Calculated properties

When the (1 1 0) face of cubic InAuMg (space group F-43m, No. 216) (11.4 Å thick) is calculated with DFT (LDA), the electron work function is 4.05 eV.
When a tungsten-on-copper substitution (W_Cu) in tetragonal CuPN2 (space group I-42d, No. 122) (1/8 substitution) is calculated with r2SCAN+D3(BJ) (remark: doubtful), the total magnetization of the cell is 0.121 μB and the maximum local spin moment is 0.024 μB.
We ran TM on Se substituting for Ga in InGaZnO4 (space group R3m) (1 in 4) (remark: doubtful: it includes the strain energy of another functional's geometry) and found that its energy of substitution is 5.44 eV.
When a neutral titanium vacancy (V_Ti) (15-fold site) in monoclinic ZnTi10Sb5 (space group C2, No. 5) (32-atom cell, μ_i = μ_i(pure element)) is calculated with r2SCAN+SOC (remark: doubtful: it includes the strain energy of another functional's geometry), the E_f is 1.67 eV.
When a two-dimensional structure of monoclinic Hf2S3Te (space group Pm, No. 6) (thickness 1 layer) is calculated with r2SCAN+rVV10, the IP is 5.17 eV.
We ran DFT-PBEsol on triclinic Hf3Ba3As2P4 (space group P-1, No. 2) and found that its density of electronic states g(E) within roughly 0.4 eV on either side of the Fermi level is 0.224 states/eV per atom, its shear modulus (VRH average) is 43.46 GPa, its VRH Young's modulus is 109.2 GPa, its maximum zone-centre vibrational frequency of the computational cell is 304.9 cm-1, its excess enthalpy over a mechanical mixture of R-3m BaHfAs2 and R-3m BaHfP2 is 2.198 meV per atom and its ν (Hill average) is 0.257.
We ran DFT-PBEsol on a neutral silicon-on-magnesium antisite defect (Si_Mg) in tetragonal NiMgSi (space group I4/mmm, No. 139) (supercell of 30 atoms) and found that its density of electronic states g(E) within roughly 0.4 eV on either side of the Fermi level is 0.469 states/eV per atom.
When Sc substituting for Ca in scheelite-type CaMoO4 (space group I41/a) (1 in 8) is calculated with DFT (r2SCAN), the unit-cell parameter a is 5.179 Å, the length of lattice vector c is 11.27 Å, the average of the 8 shortest interatomic distances from the doping site is 2.275 Å and the volume change per atom is -2.727 %.
We ran AM05 on monoclinic ZrSiGe (space group Pm, No. 6) and found that its mean atomic volume is 17.0 Å³ per atom.
When trigonal Ti4HfS4Se6 (space group P3m1, No. 156) is calculated with DFT (LDA) (remark: doubtful: it includes the strain energy of another functional's geometry), the formation energy from the elements is -1.29 eV/atom.
When the (0 0 1) face of perovskite manganese titanate (10.2 Å thick) is calculated with SOGGA (remark: not the ground state), the IP is 4.81 eV.
When the (11-20) face of hexagonal PdTiGe (space group P6_3mc, No. 186) (4.2 Å thick) is calculated with DFT-PBEsol, the electron work function is 4.58 eV.
When a gadolinium-on-lanthanum substitution (Gd_La) in rhombohedral CuLaO3 (1/8 substitution) is calculated with DFT (r2SCAN), the density of electronic states g(E) within roughly 0.4 eV on either side of the Fermi level is 0.215 states/eV per atom, the spin polarization near the Fermi level is -5.55 %, the total magnetization of the cell is 6.774 μB and the maximum local spin moment is 6.948 μB.
We ran mBEEF on La2CoPdC (space group P4/mmm) and found that its density of electronic states g(E) within roughly 0.4 eV on either side of the Fermi level is 0.485 states/eV per atom.
When the (1 0 0) face of orthorhombic GaRuMg (space group Amm2, No. 38) (6.3 Å thick) is calculated with hybrid DFT (HSE06) (remark: doubtful: it includes the strain energy of another functional's geometry), the γ_surf is 1.45 J m⁻².
When a magnesium-on-indium substitution (Mg_In) (site 1 of 3) in rhombohedral Al3GaIn3P7 (space group R3m, No. 160) (1/9 substitution) is calculated with DFT (r2SCAN), the unit-cell parameter a is 3.980 Å, the length of lattice vector c is 68.99 Å, the average of the 4 shortest interatomic distances from the doping site is 2.489 Å and the volume change per atom is -0.511 %.
We ran OFR2 on a neutral zirconium vacancy (V_Zr) in tetragonal Pt2Zr2Mg (space group P4/mbm, No. 127) (30-atom cell, μ_i = μ_i(pure element)) (remark: doubtful: it includes the strain energy of another functional's geometry) and found that its E_f is 3.60 eV.
We ran DFT (r2SCAN) on a neutral H interstitial in MoNiB2 (space group P21/m) (32-atom cell, from the pure elements) and found that its E_f is 1.18 eV.
When tetragonal CdHf11Si8 (space group I4/m, No. 87) is calculated with AM05, the density of electronic states g(E) within roughly 0.4 eV on either side of the Fermi level is 0.536 states/eV per atom.
We ran PET-OMat-S (machine-learned potential) on cubic Ru3CoV4 (space group Im-3m, No. 229) and found that its mean atomic volume is 13.3 Å³ per atom.
When the (110) surface of Ta2Mo (space group I4/mmm) (9.1 Å film) is calculated with r2SCAN+SOC (remark: doubtful: it includes the strain energy of another functional's geometry), the γ_surf is 2.72 J m⁻².
We ran DFT (r2SCAN) on a neutral phosphorus vacancy (V_P) in monoclinic BiP (bismuth phosphide) (space group P2/m, No. 10) (supercell of 32 atoms) (remark: doubtful: the result may have an error that comes from the set-up or the analysis) and found that its average outward movement of the atoms coordinating the defect site is -0.626 Å.
We ran SOGGA on a neutral platinum vacancy (V_Pt) in tetragonal Ga5PtRh4 (space group P4/mmm, No. 123) (supercell of 40 atoms) and found that its density of electronic states g(E) within roughly 0.4 eV on either side of the Fermi level is 0.354 states/eV per atom.
When the (0 0 1) face of tetragonal Fe4ZrSi2 (space group P4_2/mnm, No. 136) (5.5 Å thick) is calculated with DFT-PBEsol, the density of electronic states g(E) within roughly 0.2 eV on either side of the Fermi level is 0.939 states/eV per atom, the spin polarization near the Fermi level is -17.84 % and the maximum local spin moment is 2.142 μB.